Relaxed structures from a DFT study of Zn on Ge's site at the perfect screw dislocation in Ge (Fd-3m)

They can include metastable forms and reference structures, such as a clean host or a free molecule. Learned potentials proposed many of the starting structures, and made any amorphous part.

The defect in the dipole's cell (Ge575Zn, charge -1, net moment 1 μB), relaxed in r2SCAN:
576
Lattice="21.2816 -19.7002 2.0054 20.7081 19.7002 -2.014 0 0 16.0607" pbc="T T T"
Ge 30.18 10.249 -1.001
Ge 27.846 9.473 -0.769
Ge 13.868 6.904 -0.658
Ge 13.872 9.363 -0.725
Ge 25.534 6.193 -0.553
Ge 16.189 10.207 -0.584
Ge 23.18 10.285 -0.564
Ge 16.186 12.669 -0.553
Ge 25.49 13.59 -0.607
Ge 18.559 6.139 -0.485
Ge 20.874 6.983 -0.474
Ge 20.861 9.443 -0.521
Ge 23.168 12.747 -0.515
Ge 18.501 13.51 -0.475
Ge 18.592 3.681 -0.337
Ge 18.474 15.969 -0.343
Ge 20.781 16.824 -0.318
Ge 20.713 19.28 -0.065
Ge 16.451 0.381 -0.03
Ge 40.803 0.406 -0.005
Ge 14.192 -0.474 0.051
Ge 5.836 0.472 0.082
Ge 30.041 0.56 0.302
Ge 25.746 -3.676 0.415
Ge 14.116 -2.938 0.374
Ge 5.712 2.921 0.369
Ge 36.008 3.609 0.369
Ge 33.66 2.785 0.474
Ge 28.059 -2.831 0.566
Ge 8.046 3.67 0.627
Ge 11.827 -6.297 0.747
Ge 11.837 -3.876 0.668
Ge 8.045 6.149 0.731
Ge 31.364 6.971 0.846
Ge 30.459 -6.971 0.872
Ge 10.359 9.42 1.01
Ge 31.356 9.426 0.961
Ge 9.473 -6.99 1.085
Ge 10.36 6.953 1.091
Ge 32.774 -6.166 1.227
Ge 29.013 6.267 1.224
Ge 12.696 10.194 1.236
Ge 32.77 -3.685 1.324
Ge 28.971 3.842 1.305
Ge 26.683 10.287 1.288
Ge 26.676 12.756 1.348
Ge 7.064 -2.774 1.437
Ge 12.756 2.799 1.406
Ge 15.053 6.108 1.4
Ge 17.365 9.402 1.441
Ge 24.355 9.47 1.426
Ge 15.011 13.486 1.441
Ge 22.048 6.168 1.543
Ge 17.375 6.942 1.495
Ge 24.365 7.01 1.463
Ge 19.682 10.244 1.485
Ge 19.669 12.703 1.526
Ge 21.984 13.546 1.517
Ge 4.749 -3.642 1.56
Ge 35.101 -2.929 1.576
Ge 26.7 2.919 1.615
Ge 15.075 3.646 1.553
Ge 10.755 -0.567 1.674
Ge 19.767 2.858 1.707
Ge 22.075 3.708 1.685
Ge 21.949 16.004 1.659
Ge 34.97 -0.472 1.857
Ge 26.632 0.453 1.928
Ge 17.544 -0.452 2.04
Ge 24.376 -0.401 2.005
Ge 2.288 0.439 1.982
Ge 12.973 0.37 1.965
Ge 19.846 0.404 1.988
Ge 37.29 0.381 1.97
Ge 6.973 -0.34 2.112
Ge 20.029 -16.838 2.263
Ge 22.337 -15.985 2.289
Ge 22.235 -3.701 2.307
Ge 17.596 -2.91 2.28
Ge 37.231 2.832 2.327
Ge 22.315 -13.526 2.428
Ge 19.952 -7.003 2.439
Ge 15.289 -3.755 2.384
Ge 24.541 -2.848 2.352
Ge 4.541 3.74 2.383
Ge 15.319 -13.616 2.545
Ge 17.64 -12.77 2.468
Ge 24.63 -12.686 2.507
Ge 17.643 -10.307 2.523
Ge 24.63 -10.226 2.543
Ge 19.96 -9.463 2.482
Ge 15.3 -6.213 2.522
Ge 22.266 -6.159 2.45
Ge 26.953 -6.925 2.622
Ge 10.626 -2.893 2.614
Ge 32.532 3.631 2.648
Ge 12.982 -9.501 2.73
Ge 26.947 -9.382 2.685
Ge 12.989 -7.05 2.742
Ge 29.307 -3.656 2.699
Ge 29.291 -6.129 2.817
Ge 9.201 3.008 2.761
Ge 32.527 6.104 2.795
Ge 30.089 0.59 2.935
Ge 9.103 0.597 3.045
Ge 30.175 10.27 3.019
Ge 33.979 -7.052 3.232
Ge 8.301 -6.13 3.163
Ge 30.185 3.003 3.234
Ge 11.55 6.115 3.17
Ge 8.315 -3.656 3.282
Ge 11.553 3.644 3.315
Ge 27.852 7.015 3.288
Ge 13.865 9.4 3.298
Ge 27.847 9.477 3.278
Ge 31.619 -2.89 3.358
Ge 13.874 6.933 3.364
Ge 16.191 10.214 3.431
Ge 23.176 10.277 3.449
Ge 25.485 13.577 3.396
Ge 18.551 6.131 3.528
Ge 25.529 6.199 3.471
Ge 20.868 6.976 3.538
Ge 20.857 9.436 3.491
Ge 16.181 12.674 3.46
Ge 23.166 12.737 3.497
Ge 18.496 13.518 3.54
Ge 36.277 -3.752 3.58
Ge 3.545 -2.837 3.629
Ge 16.268 2.819 3.621
Ge 25.535 3.74 3.61
Ge 38.585 -2.908 3.685
Ge 23.234 2.892 3.722
Ge 18.581 3.671 3.675
Ge 18.468 15.979 3.676
Ge 20.775 16.828 3.701
Ge 38.529 -0.447 3.922
Ge 27.969 -0.345 3.881
Ge 3.378 -0.393 3.979
Ge 21.006 -0.422 4.029
Ge 16.312 0.372 3.992
Ge 23.288 0.437 4.001
Ge 33.959 0.375 4.001
Ge 40.832 0.404 3.979
Ge 20.693 19.283 3.978
Ge 13.992 -0.489 4.101
Ge 5.636 0.459 4.063
Ge 23.517 -16.807 4.268
Ge 18.844 -16.027 4.303
Ge 18.763 -3.733 4.305
Ge 21.069 -2.878 4.283
Ge 31.745 -0.567 4.306
Ge 21.143 -12.722 4.446
Ge 18.787 -6.191 4.44
Ge 25.743 -3.644 4.427
Ge 14.113 -2.938 4.388
Ge 5.712 2.922 4.385
Ge 36.056 3.642 4.411
Ge 18.825 -13.567 4.452
Ge 25.804 -13.503 4.517
Ge 21.137 -10.261 4.491
Ge 16.473 -9.494 4.548
Ge 23.456 -9.418 4.535
Ge 16.473 -7.033 4.517
Ge 23.451 -6.956 4.484
Ge 28.058 -2.78 4.548
Ge 14.154 -12.8 4.61
Ge 25.77 -6.111 4.583
Ge 11.78 -3.689 4.644
Ge 33.735 2.802 4.564
Ge 28.126 -12.688 4.694
Ge 14.159 -10.342 4.687
Ge 28.128 -10.231 4.709
Ge 11.781 -6.168 4.748
Ge 7.991 3.859 4.682
Ge 8 6.279 4.762
Ge 30.465 -6.987 4.893
Ge 31.358 6.947 4.881
Ge 30.457 -9.448 4.966
Ge 10.364 9.428 5.027
Ge 31.353 9.414 4.962
Ge 9.465 -6.965 5.114
Ge 10.356 6.967 5.1
Ge 32.82 -6.296 5.227
Ge 32.829 -3.875 5.303
Ge 29.042 6.147 5.251
Ge 12.693 10.211 5.281
Ge 26.662 10.314 5.303
Ge 7.075 -2.817 5.419
Ge 29.044 3.667 5.366
Ge 15.052 6.092 5.412
Ge 24.347 9.471 5.445
Ge 26.658 12.77 5.369
Ge 12.766 2.761 5.452
Ge 17.373 6.937 5.511
Ge 24.354 7.011 5.482
Ge 17.364 9.4 5.455
Ge 19.684 10.243 5.498
Ge 19.673 12.705 5.537
Ge 15.016 13.482 5.464
Ge 21.99 13.551 5.529
Ge 4.755 -3.662 5.562
Ge 35.109 -2.938 5.592
Ge 26.712 2.921 5.622
Ge 15.083 3.624 5.573
Ge 22.039 6.172 5.558
Ge 9.072 0.55 5.687
Ge 19.755 2.859 5.722
Ge 22.061 3.713 5.702
Ge 21.959 16.012 5.669
Ge 35.181 -0.473 5.913
Ge 26.835 0.471 5.908
Ge 17.538 -0.456 6.006
Ge 6.855 -0.388 5.977
Ge 24.516 -0.39 6.014
Ge 2.286 0.437 6.049
Ge 19.821 0.403 5.977
Ge 37.44 0.376 5.995
Ge 12.856 0.326 6.129
Ge 20.037 -16.842 6.27
Ge 22.346 -15.994 6.298
Ge 22.248 -3.689 6.326
Ge 17.587 -2.912 6.286
Ge 37.273 2.822 6.345
Ge 22.323 -13.534 6.44
Ge 15.282 -3.762 6.402
Ge 24.56 -2.837 6.379
Ge 4.54 3.741 6.393
Ge 17.65 -12.759 6.487
Ge 24.638 -12.691 6.522
Ge 17.646 -10.298 6.541
Ge 19.964 -9.455 6.5
Ge 19.958 -6.995 6.458
Ge 15.299 -6.221 6.529
Ge 22.274 -6.15 6.468
Ge 15.33 -13.596 6.586
Ge 24.63 -10.233 6.557
Ge 26.949 -6.952 6.629
Ge 9.201 2.874 6.628
Ge 12.977 -9.503 6.715
Ge 26.956 -9.418 6.693
Ge 12.977 -7.041 6.704
Ge 29.27 -3.662 6.682
Ge 32.51 3.635 6.703
Ge 29.273 -6.133 6.824
Ge 10.627 -3.02 6.777
Ge 32.52 6.11 6.833
Ge 31.722 -0.612 6.947
Ge 30.176 10.247 7.03
Ge 10.726 -0.611 7.061
Ge 8.278 -6.124 7.191
Ge 31.623 -3.023 7.227
Ge 11.529 6.108 7.178
Ge 33.975 -7.031 7.3
Ge 8.275 -3.655 7.333
Ge 11.513 3.635 7.298
Ge 27.842 7.026 7.26
Ge 13.872 9.363 7.306
Ge 27.841 9.477 7.262
Ge 30.202 2.88 7.397
Ge 13.868 6.904 7.372
Ge 16.19 10.207 7.446
Ge 25.488 13.591 7.425
Ge 18.558 6.14 7.546
Ge 25.529 6.194 7.479
Ge 20.86 9.444 7.51
Ge 23.178 10.286 7.468
Ge 16.186 12.668 7.478
Ge 23.167 12.749 7.516
Ge 36.28 -3.763 7.592
Ge 3.565 -2.84 7.634
Ge 16.284 2.827 7.649
Ge 25.545 3.737 7.629
Ge 20.874 6.984 7.559
Ge 18.501 13.509 7.555
Ge 38.583 -2.909 7.712
Ge 23.236 2.893 7.727
Ge 18.59 3.682 7.696
Ge 18.474 15.969 7.69
Ge 20.78 16.824 7.713
Ge 33.857 0.325 7.868
Ge 38.531 -0.455 7.993
Ge 3.517 -0.391 8.002
Ge 20.985 -0.421 8.017
Ge 27.859 -0.385 8.042
Ge 16.449 0.38 8.001
Ge 23.287 0.435 7.967
Ge 40.813 0.405 8.022
Ge 20.714 19.279 7.968
Ge 14.191 -0.474 8.081
Ge 5.835 0.473 8.111
Ge 23.515 -16.805 8.292
Ge 18.869 -16.022 8.315
Ge 18.757 -3.726 8.316
Ge 21.063 -2.876 8.294
Ge 30.076 0.553 8.333
Ge 25.754 -3.663 8.445
Ge 14.115 -2.939 8.404
Ge 5.712 2.921 8.399
Ge 36.073 3.619 8.415
Ge 18.835 -13.564 8.466
Ge 25.807 -13.501 8.541
Ge 21.149 -12.721 8.456
Ge 21.141 -10.262 8.504
Ge 23.458 -9.42 8.548
Ge 16.464 -7.032 8.534
Ge 23.451 -6.961 8.5
Ge 18.779 -6.187 8.454
Ge 33.757 2.759 8.546
Ge 14.146 -12.781 8.641
Ge 16.47 -9.492 8.566
Ge 25.771 -6.125 8.595
Ge 28.072 -2.815 8.593
Ge 14.143 -10.311 8.705
Ge 11.836 -3.877 8.698
Ge 8.046 3.67 8.657
Ge 28.121 -12.666 8.76
Ge 28.125 -10.212 8.755
Ge 11.826 -6.297 8.777
Ge 8.045 6.149 8.761
Ge 30.461 -6.971 8.902
Ge 31.361 6.961 8.923
Ge 30.462 -9.439 8.981
Ge 10.359 9.419 9.04
Ge 31.36 9.426 8.988
Ge 9.473 -6.99 9.116
Ge 10.36 6.952 9.121
Ge 32.776 -6.168 9.258
Ge 29.004 6.277 9.257
Ge 12.696 10.193 9.266
Ge 26.683 10.287 9.322
Ge 32.775 -3.689 9.36
Ge 12.754 2.799 9.437
Ge 29.007 3.858 9.354
Ge 15.053 6.108 9.43
Ge 26.676 12.757 9.379
Ge 7.062 -2.771 9.467
Ge 17.374 6.943 9.526
Ge 24.367 7.011 9.499
Ge 17.364 9.403 9.472
Ge 24.354 9.471 9.458
Ge 19.681 10.245 9.516
Ge 15.011 13.484 9.473
Ge 21.982 13.547 9.548
Ge 4.748 -3.641 9.592
Ge 35.112 -2.946 9.602
Ge 26.723 2.923 9.639
Ge 15.073 3.646 9.585
Ge 22.05 6.168 9.575
Ge 19.668 12.704 9.558
Ge 10.754 -0.566 9.703
Ge 19.768 2.859 9.74
Ge 22.077 3.708 9.721
Ge 21.947 16.005 9.691
Ge 34.992 -0.506 9.891
Ge 24.384 -0.396 10.035
Ge 2.288 0.439 10.013
Ge 12.971 0.37 9.995
Ge 19.846 0.404 10.019
Ge 37.305 0.375 10
Ge 26.644 0.458 9.96
Ge 17.544 -0.452 10.07
Ge 6.971 -0.337 10.143
Ge 20.045 -16.839 10.289
Ge 22.348 -15.984 10.315
Ge 22.239 -3.698 10.337
Ge 17.596 -2.91 10.31
Ge 15.288 -3.755 10.414
Ge 24.544 -2.843 10.383
Ge 37.272 2.826 10.366
Ge 4.541 3.74 10.413
Ge 22.318 -13.525 10.458
Ge 17.652 -12.768 10.501
Ge 24.632 -12.685 10.537
Ge 19.962 -9.462 10.512
Ge 19.954 -7.001 10.469
Ge 22.268 -6.156 10.481
Ge 15.331 -13.611 10.597
Ge 17.645 -10.306 10.556
Ge 24.632 -10.224 10.573
Ge 15.3 -6.213 10.553
Ge 10.625 -2.892 10.643
Ge 26.949 -9.38 10.715
Ge 26.955 -6.922 10.652
Ge 29.313 -3.651 10.729
Ge 32.592 3.615 10.701
Ge 12.986 -9.5 10.767
Ge 12.988 -7.049 10.771
Ge 29.293 -6.125 10.846
Ge 9.2 3.007 10.792
Ge 32.547 6.093 10.855
Ge 30.108 0.606 10.977
Ge 30.178 10.272 11.049
Ge 9.102 0.597 11.076
Ge 8.299 -6.127 11.192
Ge 11.549 6.114 11.201
Ge 33.979 -7.053 11.264
Ge 8.314 -3.652 11.31
Ge 30.229 3.015 11.277
Ge 11.552 3.643 11.346
Ge 27.864 7.013 11.337
Ge 13.864 9.399 11.329
Ge 27.852 9.475 11.309
Ge 31.624 -2.883 11.388
Ge 13.873 6.933 11.395
Ge 25.485 13.577 11.427
Ge 25.538 6.199 11.504
Ge 20.857 9.436 11.522
Ge 16.19 10.215 11.463
Ge 23.176 10.277 11.48
Ge 16.179 12.675 11.494
Ge 23.166 12.738 11.527
Ge 36.277 -3.758 11.615
Ge 25.565 3.742 11.647
Ge 18.551 6.132 11.558
Ge 20.868 6.976 11.569
Ge 18.495 13.518 11.573
Ge 38.584 -2.91 11.719
Ge 3.543 -2.836 11.66
Ge 16.267 2.82 11.652
Ge 18.58 3.671 11.705
Ge 18.466 15.978 11.709
Ge 20.772 16.828 11.734
Ge 23.253 2.894 11.752
Ge 27.981 -0.338 11.913
Ge 38.527 -0.451 11.96
Ge 3.376 -0.392 12.011
Ge 16.312 0.373 12.022
Ge 23.295 0.439 12.031
Ge 33.986 0.384 11.996
Ge 40.829 0.403 12.013
Ge 20.688 19.283 12.012
Ge 13.992 -0.488 12.13
Ge 21.011 -0.42 12.057
Ge 5.635 0.46 12.095
Ge 23.518 -16.807 12.3
Ge 18.87 -16.029 12.328
Ge 18.766 -3.731 12.335
Ge 21.072 -2.876 12.313
Ge 31.773 -0.561 12.332
Ge 14.114 -2.937 12.418
Ge 5.709 2.923 12.418
Ge 36.055 3.623 12.41
Ge 18.829 -13.568 12.488
Ge 25.804 -13.503 12.547
Ge 21.145 -12.721 12.477
Ge 21.139 -10.26 12.522
Ge 16.476 -7.031 12.548
Ge 23.453 -6.955 12.514
Ge 18.789 -6.189 12.471
Ge 25.747 -3.641 12.457
Ge 16.477 -9.491 12.581
Ge 23.458 -9.417 12.565
Ge 25.772 -6.109 12.613
Ge 28.062 -2.777 12.577
Ge 33.762 2.766 12.636
Ge 14.163 -12.795 12.657
Ge 28.126 -12.688 12.724
Ge 14.163 -10.337 12.725
Ge 28.127 -10.231 12.739
Ge 11.78 -3.687 12.673
Ge 7.989 3.859 12.714
Ge 11.783 -6.166 12.778
Ge 7.999 6.279 12.792
Ge 30.464 -6.986 12.923
Ge 31.391 6.96 12.949
Ge 30.456 -9.447 12.995
Ge 31.358 9.422 12.988
Ge 9.466 -6.962 13.139
Ge 10.355 6.967 13.13
Ge 10.363 9.429 13.057
Ge 32.818 -6.295 13.257
Ge 32.827 -3.875 13.334
Ge 29.074 6.141 13.291
Ge 12.692 10.212 13.312
Ge 26.666 10.312 13.335
Ge 7.074 -2.816 13.449
Ge 15.052 6.092 13.443
Ge 26.66 12.768 13.398
Ge 12.766 2.761 13.483
Ge 29.118 3.659 13.452
Ge 17.373 6.937 13.541
Ge 24.358 7.01 13.513
Ge 17.365 9.4 13.486
Ge 24.35 9.47 13.474
Ge 19.684 10.242 13.529
Ge 15.012 13.486 13.498
Ge 4.755 -3.662 13.592
Ge 35.105 -2.936 13.624
Ge 15.083 3.624 13.603
Ge 22.042 6.172 13.587
Ge 19.673 12.704 13.568
Ge 21.991 13.55 13.56
Ge 9.072 0.55 13.718
Ge 19.76 2.86 13.748
Ge 26.756 2.926 13.66
Ge 22.068 3.713 13.728
Ge 21.959 16.011 13.7
Ge 35.167 -0.472 13.936
Ge 26.845 0.474 13.946
Ge 17.54 -0.454 14.035
Ge 6.855 -0.387 14.007
Ge 24.523 -0.387 14.043
Ge 19.824 0.404 14.006
Ge 37.427 0.381 14.026
Ge 2.283 0.437 14.082
Ge 12.856 0.326 14.16
Ge 20.039 -16.843 14.306
Ge 22.346 -15.995 14.331
Ge 17.589 -2.909 14.316
Ge 15.285 -3.758 14.431
Ge 22.25 -3.688 14.356
Ge 24.562 -2.836 14.409
Ge 37.254 2.828 14.369
Ge 4.536 3.74 14.427
Ge 22.322 -13.535 14.472
Ge 17.643 -12.762 14.52
Ge 19.965 -9.455 14.53
Ge 19.96 -6.995 14.489
Ge 22.275 -6.149 14.498
Ge 15.328 -13.611 14.632
Ge 24.637 -12.693 14.552
Ge 17.649 -10.3 14.574
Ge 24.629 -10.234 14.588
Ge 15.302 -6.216 14.559
Zn 32.496 3.619 14.597
Ge 26.955 -9.42 14.723
Ge 12.981 -7.035 14.734
Ge 26.947 -6.954 14.66
Ge 29.266 -3.664 14.714
Ge 9.201 2.874 14.659
Ge 12.98 -9.493 14.751
Ge 10.628 -3.02 14.807
Ge 29.269 -6.134 14.853
Ge 32.532 6.027 14.876
Ge 31.703 -0.607 14.98
Ge 10.726 -0.611 15.092
Ge 8.28 -6.126 15.22
Ge 11.529 6.109 15.208
Ge 33.973 -7.03 15.33
Ge 31.616 -3.018 15.253
Ge 11.512 3.635 15.329
Ge 27.85 7.02 15.29
Ge 8.276 -3.656 15.361
Ge 30.302 2.891 15.522
Ge 36.273 -3.755 15.627
Ge 38.578 -2.906 15.744
Ge 3.565 -2.841 15.665
Ge 16.286 2.827 15.678
Ge 25.551 3.735 15.652
Ge 23.24 2.893 15.752
Ge 33.832 0.346 15.882
Ge 38.519 -0.452 16.021
Ge 3.517 -0.392 16.032
Ge 20.987 -0.419 16.045
Ge 23.289 0.436 15.995
Ge 27.847 -0.408 16.079
Ge 23.51 -16.805 16.327
Ge 18.855 -16.024 16.348
Ge 18.76 -3.722 16.346
Ge 21.066 -2.873 16.323
Ge 18.831 -13.567 16.498
Ge 21.145 -12.724 16.487
Ge 21.138 -10.266 16.535
Ge 23.446 -6.967 16.53
Ge 18.784 -6.181 16.484
Ge 25.806 -13.502 16.572
Ge 16.475 -9.48 16.595
Ge 23.454 -9.425 16.579
Ge 16.471 -7.023 16.564
Ge 25.764 -6.134 16.626
Ge 14.11 -12.765 16.665
Ge 14.157 -10.303 16.734
Ge 28.12 -12.666 16.791
Ge 28.124 -10.212 16.785
Ge 30.461 -9.438 17.012
